First-principles data

r²SCAN+rVV10 gives S substituting for N in CrMo2CN2 in P-6m2 (1 in 8) (remark: doubtful: the cells may be in different spin or electronic states, so their differences needn't come from the stated change) a substitution energy of 0.5 eV.

PET-MAD-S 1.6 (machine-learned potential) predicts that Y substituting for La (Y$_\text{La}$) (next to 4 Pd and 8 Si) in La$_2$PdSi$_3$ (lanthanum palladium silicide) in Fmmm (substituted fraction x = 1/8) has a substitution energy of 0.1 eV.

r²SCAN+D3(BJ)-ATM predicts that Ge substituting for In (Ge$_\text{In}$) (site 1 of 4) in In$_4$Ga$_3$Sb$_7$ (indium gallium antimonide) in Cm (substituted fraction x = 1/12) (remark: doubtful) has a substitution energy of 1.0 eV.

AM05 predicts that Se substituting for S (site 2 of 2) in HfZr3S6 in C2/m (1 in 18) (remark: doubtful: it includes the strain energy of another functional's geometry) has a substitution energy of 0.6 eV.

WC gives Ru substituting for Mn (Ru$_\text{Mn}$) (site 2 of 2) in manganese tetraphosphide (MnP$_4$) in Cc (substituted fraction x = 1/8) (remark: doubtful: it includes the strain energy of another functional's geometry) a substitution energy of 0.3 eV.

SevenNet-l3i5 (machine-learned potential) gives As substituting for Se (site 2 of 7) in GeGa4Se7 in Pc (1 in 28) a substitution energy of 0.9 eV.

MS0 gives Pt substituting for Zn (Pt$_\text{Zn}$) in sphalerite (zinc sulfide) (substituted fraction x = 1/16) (remark: doubtful: it includes the strain energy of another functional's geometry) a substitution energy of 3.6 eV.

HSE06 predicts that Cu substituting for Cd (Cu$_\text{Cd}$) in Ag$_2$CdSiSe$_3$Te in Cm (substituted fraction x = 1/4) (remark: doubtful: it includes the strain energy of another functional's geometry) has a substitution energy of 1.4 eV.

BEEF-vdW predicts that Ni substituting for Zn (next to 4 Au and 4 Zn) in ZrAuZn2 in F-43m (1 in 16) (remark: doubtful: it includes the strain energy of another functional's geometry) has a substitution energy of -0.2 eV.

r²SCAN+rVV10 predicts that Hf substituting for Sb in SnSb2Te4 in R-3m (1 in 8) has a substitution energy of -1.5 eV.

HSE06 predicts that Nb substituting for Ta (Nb$_\text{Ta}$) (site 2 of 3) in Ta-Mo compound Ta$_6$Mo in I4/mmm (substituted fraction x = 1/30) has a substitution energy of 0.0 eV.

r²SCAN+rVV10 gives Co substituting for Ir in LaCuIrGe2 in I-4m2 (1 in 5) a substitution energy of 0.4 eV.

PBEsol predicts that Ag substituting for Fe (Ag$_\text{Fe}$) (site 3 of 3) in Mn-Fe-Pt-Ni compound MnFe$_2$Pt$_2$Ni in P4/mmm (substituted fraction x = 1/16) (remark: not the ground state) has a substitution energy of 1.0 eV.

r²SCAN+rVV10 predicts that Fe substituting for vanadium (Fe$_\text{V}$) in TaNb$_4$VN$_6$ (tantalum niobium vanadium nitride) in R3 (substituted fraction x = 1/4) has a substitution energy of 2.2 eV.

PET-OMat-S (machine-learned potential) predicts that Be substituting for Si in Fe2Si in P-3m1 (1 in 12) has a substitution energy of 0.9 eV.

PBEsol predicts that Li substituting for Au (Li$_\text{Au}$) in Nb-Au compound NbAu$_2$ in P6/mmm (substituted fraction x = 1/18) has a substitution energy of -0.2 eV.